Calculated properties

| compound | case | method | remark | result |
|---|---|---|---|---|
| germanium-I | point defect V_{Ge}, M_tot = 1 μ_B at q = -3, M_tot = 0 μ_B at q = -4 | r²SCAN | one charge would lose its carrier to a band; depends on the cell's size | mass-weighted displacement ΔQ between the charge states (-3/-4) 1.66 amu^½ Å; largest displacement of an atom between the charge states (-3/-4) 0.07 Å |
| lone manganese atom on a free-standing one-layer 1T-ZrS2 membrane with one missing S atom in the top face | as adsorbed, incident from above | r2SCAN+rVV10 | the spin state depends on the k-mesh | Hirshfeld moment of Mn 4.40 μB; net spin moment 3 μB |
| the reaction CH3CCHC(CH2)O* → CH3CCHCCH2* + O* on Sc/Si-terminated ScSi(010) (axes c < a < b) | - | harmonic transition-state theory on r2SCAN+rVV10//rev-vdW-DF2 | the same calculation in rev-vdW-DF2 missed its lab check on barriers | log10 of the forward rate constant in s⁻¹ (200 °C) 3.5; log10 of the forward rate constant in s⁻¹ (300 °C) 5.2; log10 of the forward rate constant in s⁻¹ (400 °C) 6.3 |
| reaction Ru(EtCp)(dmpd)* → Ru(dmpd)* + (EtCp)* on Ru(0001) precovered with 0.6 dmpd per nm² | 1.59 nm² cell, dmpd: 2,4-dimethylpentadienyl | optB88-vdW//rev-vdW-DF2 | the same calculation in rev-vdW-DF2 missed its lab check on clean surfaces' barriers; any barrier to entering the layer is left out; DFT didn't follow the whole path; the saddle is mainly another motion than the bond's breaking | energy of the transition state relative to the gas-phase reactant -0.14 eV |
| tetragonal (P42/nmc) Hf0.5Zr0.5O2:Ga with Ga at a cation-site fraction of 6.25% and compensating V_O at an O-site fraction of 1.56% | epitaxial constraint: polar phase (001), biaxial strain -2%, orientation of lowest energy for this phase, 1 SQS, Hf15Zr15Ga2O63 | r²SCAN | not checked against measurements; the tetragonal cell is distorted, and is tetragonal only on average | mean optical permittivity 4.80 |
| clean Mo(110) | O atom (in CO; bonded to C, and to Mo of the surface) of reacted COS (split into CO (on Mo) and S (on Mo)), adsorbed at an areal density of 0.89/nm² | RPBE ΔSCF on r2SCAN+rVV10 geometries | not checked against measurements; other products may be lower | core-level O 1s binding-energy shift (relative to O bonded to C in gaseous COS, after adding the adsorbate-free surface's work function) -4.86 eV |
| N(Si)2 dangling-bond defect near the interfaces of Si3N4 with the polar faces of Al0.25Ga0.75N | 5.5 Å into the amorphous Si3N4 from interface 1, the metal face, (0001), of Al0.25Ga0.75N against Si3N4, total charge 0, reaction: N• + H2 → N-H + H | r²SCAN | one path at one site in one model; the released atom ends up bonded, not free; the start is hardly a minimum; only H's modes are counted; not checked against measurements | zero-point correction to the forward barrier (with hydrogen) -0.071 eV; zero-point correction to the forward barrier (with deuterium) -0.050 eV; zero-point correction to the reverse barrier (with hydrogen) -0.068 eV; zero-point correction to the reverse barrier (with deuterium) -0.048 eV; zero-point correction to the reaction energy (with hydrogen) -0.003 eV; zero-point correction to the reaction energy (with deuterium) -0.002 eV |
| amorphous Ga2O3 | O atom (neighbours Ga at 1.87 Å (which has 4 O), Ga at 1.88 Å (5 O), Ga at 2.02 Å (5 O); 2.95 Å from the defect) at an O vacancy holding one H (charge 0; as H on metal; the missing O was bonded to 3 Ga; nearest metals Ga at 1.9 Å, Ga at 2.0 Å, Ga at 3.0 Å, Ga at 3.0 Å and Ga at 3.0 Å) | r²SCAN | a learned potential made the glass; this form is never the stable one in HSE06 | net s spin on the atom (in its PAW sphere) 0.006 electrons; net p spin on the atom (in its PAW sphere) 0.057 electrons |
| vacancy of Hf beside a vacancy of S in free-standing monolayer 1T-HfS2 | - | r2SCAN+rVV10 + spin-orbit coupling | such values missed their lab check | transition level above valence band (+2/0) 0.11 eV; transition level below conduction band (+2/0) 1.45 eV; transition level relative to the vacuum level (+2/0) -6.53 eV; transition level above valence band (0/-2) 1.17 eV; transition level below conduction band (0/-2) 0.40 eV; transition level relative to the vacuum level (0/-2) -5.48 eV |
| non-crystalline In–Ga–Zn oxide with [In]:[Ga]:[Zn] = 4:2:3 | O atom (neighbours Zn at 1.86 Å (which has 4 O), Zn at 1.88 Å (4 O), In at 2.05 Å (5 O); 2.45 Å from the defect) at interstitial H (charge -1; as H on metal; nearest metals In at 1.9 Å, In at 2.1 Å, In at 3.0 Å, Zn at 3.3 Å and Ga at 3.6 Å) | r²SCAN | not checked against measurements; a learned potential made the glass; usually not the lowest form at this charge; without the cell's charged background, about 0.2 eV higher per unit of positive charge; with the core hole its sign may differ | initial-state O 1s binding-energy shift (relative to its element's mean in the defect-free film) -0.60 eV; initial-state O 1s binding-energy shift (relative to the same atom without the defect) -0.41 eV |
| hydrogenated amorphous silicon carbonitride (a-SiCN:H, 39 at.% H, Si36N22C28H54 cell) | reaction Si-C + HCl → Si-Cl + H-C of one molecule with one Si-C bond, minimum encountered when sampling such bonds | rev-vdW-DF2 on r2SCAN+rVV10 geometries | the same calculation in r2SCAN+rVV10 missed its lab check on reaction energies; the glass is a bond-switching model | reaction energy (from the free gas and the empty glass, negative if favourable) -1.99 eV |
| aqueous cleavage of the Si-O bond of Si(C3H7)(OH)2-OSiH3 (a cluster model of a low-k film or a silane's monolayer) by water (helped by H3PO4) | 1 M etchant, 3 more waters treated explicitly, direct channel with no intermediate adduct, distinct from the lowest-lying path found | LC-ωPBE-D3(BJ)/SMD//B3LYP-D4 | this method missed its lab check | Gibbs energy barrier at 25 °C (largest rise from the reactants or any minimum reached first) 98.7 kJ/mol |